Formula & Space group & Method & Result \\
\hline
monoclinic Al2InN4Sc & No. 12 & AM05 & electron band mass 0.57 m_e \\
cubic CaInIrTi & No. 216 & GGA-PBEsol & GH 36.30 GPa; polycrystalline Young's modulus (Hill) 99.25 GPa; single-crystal elastic constant C11 167.5 GPa; single-crystal elastic constant C12 102.7 GPa; single-crystal elastic constant C44 39.17 GPa \\
B1 magnesium selenide & - & DFT-LDA & volume per atom 20 A^3/atom \\
tetragonal CdSTe4Zn4 & No. 82 & PET-MAD-S 1.6 (machine-learned potential) & volume per atom 28 A^3/atom \\